| Formula | Space group | System | Theory | Remark | Direction-averaged hole mass mh (harmonic mean) [m_0] |
|---|---|---|---|---|---|
| SiMoN2H4 | Amm2 | - | LDA | - | 0.870 |
| rhombohedral potassium copper antimonide (K5CuSb2) | R-3m | ε_biax = +1.2% in the (0001) plane | PBEsol | doubtful | 1.024 |